First-principles data

r2SCAN meta-GGA predicts that the Σ9 (110) twist grain boundary in fcc Rh has a shortest Rh-Rh distance of 2.42 Å. r2SCAN meta-GGA predicts that an O atom (neighbours Ga at 1.84 Å (which has 4 O), In at 2.10 Å (4 O), In at 2.14 Å (4 O); 3.48 Å from the defect) at an O vacancy (charge 0; the missing O was bonded to 3 In and 1 Zn; nearest metals In at 1.7 Å, Zn at 2.0 Å, In at 2.5 Å, In at 2.9 Å and In at 2.9 Å) in InGaZnO<sub>4</sub> in a low-density amorphous state at 5.53 g/cm³ (remark: not checked against measurements; a learned potential made the glass; with the core hole its sign may differ) has an initial-state O 1s binding-energy shift (relative to its element's mean in the defect-free film) of 0.47 eV and an initial-state O 1s binding-energy shift (relative to the same atom without the defect) of 0.50 eV. r2SCAN + spin-orbit coupling gives Ba3Al2Ge2 in Immm (r2SCAN structure, axes a < b < c) a ballistic conductance per area (across the (001) plane) of 0.0460 ×10¹⁵ S/m², a ballistic conductance per area (across the (100) plane) of 0.240 ×10¹⁵ S/m², a ballistic conductance per area (across the (010) plane) of 0.158 ×10¹⁵ S/m², a ballistic conductance per area (across the (110) plane) of 0.223 ×10¹⁵ S/m², a ballistic conductance per area (across the (101) plane) of 0.235 ×10¹⁵ S/m² and a ballistic conductance per area (across the (011) plane) of 0.153 ×10¹⁵ S/m². DFT-LDA predicts that Y-doped tetragonal (P42/nmc) ZrO<sub>2</sub> with Y on 6.25% of cation sites and compensating vacancies on 1.56% of O sites (Zr<sub>30</sub>Y<sub>2</sub>O<sub>63</sub> SQS supercell, one configuration, matched to the polar phase's (001) plane at -3% biaxial strain, own lowest-energy orientation) (remark: not checked against measurements) has a shortest edge of the pseudocubic cell of 4.881 Å, a middle edge of the pseudocubic cell of 5.064 Å and a longest edge of the pseudocubic cell of 5.139 Å. HSE06 + one-dimensional multiphonon theory predicts that Mn<sub>i</sub> in diamond-cubic Ge in Fd-3m, cubic (spin-polarized, total moment 5 μB at charge state +2 and 4 μB at charge state +1) (remark: from an extrapolated curve; other routes probably dominate; such values missed their lab check badly, and real capture can be far faster) has a direct multiphonon capture cross-section at 300 K (electron capture at charge +2) of 1.7e-17 cm², a direct multiphonon capture cross-section at 150 K (electron capture at charge +2) of 7e-19 cm², a direct multiphonon capture cross-section at 450 K (electron capture at charge +2) of 7.7e-17 cm², a direct multiphonon capture coefficient at 300 K (electron capture at charge +2) of 4.3e-10 cm³/s and an activation energy of the capture cross-section near 300 K (electron capture at charge +2) of 0.11 eV. HSE06 on r2SCAN+rVV10 geometries predicts that layered hexagonal AlN (layers constrained to be planar) with 33.3% of the cations replaced by Sc atoms that fill adjacent basal planes one after another (supercell of Al<sub>32</sub>Sc<sub>16</sub>N<sub>48</sub>, σ<sub>ij</sub> = 0 for all components) (remark: not checked against measurements) has an energy relative to the wurtzite phase of 65.3 meV per formula unit. r2SCAN on HSE06 geometries predicts that the N<sub>O</sub>–H<sub>i</sub> complex in α-quartz SiO<sub>2</sub> in P3<sub>2</sub>21, trigonal (charge +1, spin 1/2, about C1 symmetry, nucleus: O with 2 Si at 1.59 to 1.63 Å, 2.64 Å from the atom with the most spin) has a quadrupole coupling eQVzz/h of ¹⁷O of -4.71 MHz and a net spin on the atom (in its Voronoi cell) of 0.043 electrons. RPBE gives a Si₂Ge-back-bonded Ge dangling bond near the interface of SiO<sub>2</sub> with strain-free Si<sub>0.5</sub>Ge<sub>0.5</sub>(001) (1.4 Å into the Si0.5Ge0.5 from interface 1, total charge 0, reaction: Ge-H → bare Ge + H in a nearby bond) (remark: one path at one site in one model; the same calculation in HSE06 missed its lab check) a forward barrier of 1.90 eV, a reverse barrier of 0.42 eV and a reaction energy (final less initial state) of 1.48 eV. ωB97M-V//ωB97X-D3(BJ) predicts that gaseous W(CO)2(NH3)⁻ (doublet, anion of: amminedicarbonyltungsten) has an electronic energy of the quartet relative to the doublet of 0.19 eV. ωB97X-D3(BJ) predicts that the gas-phase protolysis Al(CH3)3 + (CH3)3CNH2 → Al((CH3)3CNH)(CH3)2 + CH4 has a Al-C distance (reacting bond in the first reactant) of 1.96 Å, a Al-C Mayer bond order (reacting bond in the first reactant) of 1.05, a Hirshfeld charge on the Al in the first reactant of 0.59 e, a H-N distance (reacting bond in the second reactant) of 1.02 Å and a H-N Mayer bond order (reacting bond in the second reactant) of 0.99. rev-vdW-DF2//r2SCAN+rVV10 gives the reaction Si-H* + GaMe3 → Si-GaMe2* + CH4 (ligand exchange on a hydrogen-ended surface) on silicon (111) surface with one Si–H bond per top-layer atom (cell area 1.15 nm²) (remark: not checked against measurements) an activation barrier (from the adsorbed state) of 1.09 eV, a transition-state energy (relative to the separated reactants) of 0.69 eV, a reverse barrier (from the adsorbed products) of 1.74 eV and an overall barrier (largest rise from any state to a later one, desorption included) of 1.09 eV. r2SCAN meta-GGA predicts that O-deficient site (V_O) with 2 H added, close to the a-HfO<sub>2</sub>/a-In<sub>3</sub>GaZn<sub>2</sub>O<sub>8</sub> interface (0.5 Å into the a-In<sub>3</sub>GaZn<sub>2</sub>O<sub>8</sub> from interface 2) (remark: one site in one model; the passivant doesn't stay bonded at the defect; the defect moves or rebonds away from this site; its depth differs with its charge; this method missed its lab check) has a O-H bond length (charge state +4) of 0.978 Å, a harmonic O-H stretch wavenumber (charge state +4) of 3495 cm-1, an anharmonic O-H stretch wavenumber (charge state +4) of 3267 cm-1, a harmonic O-D stretch wavenumber (charge state +4) of 2545 cm-1 and an anharmonic O-D stretch wavenumber (charge state +4) of 2424 cm-1. r2SCAN+rVV10 predicts that the reaction N-SiCl3* + N2H4 → N-SiCl2(NHNH2)* + HCl (co-reactant's ligand exchange; following N-H* + SiCl4 → N-SiCl3* + HCl; the grafted Si is bonded to one NH of the surface) on β-Si<sub>3</sub>N<sub>4</sub>(0001) substrate with reactive-site densities of 6.0 NH<sub>2</sub>/nm² and 6.0 NH/nm² (1.50 nm² supercell) (remark: this method missed its lab check on barriers) has an activation barrier (from the adsorbed state) of 0.71 eV and a transition-state energy (relative to the separated reactants) of 0.02 eV. PBEsol ΔSCF on HSE06 geometries predicts that a Ga atom (bonded to 1 H at 1.59 Å and 3 N at 1.94 to 1.95 Å; 0.9 Å into the GaN from the interface) in a stack of Si<sub>3</sub>N<sub>4</sub>/GaN(1-100) stack (remark: atoms' shifts narrowly missed their lab check; one small model of the interface) has a core-level Ga 2p binding-energy shift (relative to the mean line inside the GaN) of 0.07 eV, an initial-state part of the Ga 2p shift (relative to the mean line inside the GaN) of 0.23 eV and a final-state (screening) part of the Ga 2p shift (relative to the mean line inside the GaN) of -0.16 eV. ωB97M-V//ωB97X-D3(BJ) gives the gas-phase dissociative electron attachment e⁻ + MgH(vinyl) → Mg(vinyl)⁻ + H (remark: not checked against measurements) a thermochemical threshold energy at 0 K of 2.06 eV. ωB97M-V//ωB97X-D3(BJ) gives the gas-phase ligand exchange Ir(C2H4)2Cp + AlCl3 → Ir(C2H4)2Cl + AlCpCl2 a Eckart tunneling factor at the highest transition state (100 °C) of 1, a Eckart tunneling factor at the highest transition state (200 °C) of 1, a Eckart tunneling factor at the highest transition state (300 °C) of 1 and a Eckart tunneling factor at the highest transition state (400 °C) of 1.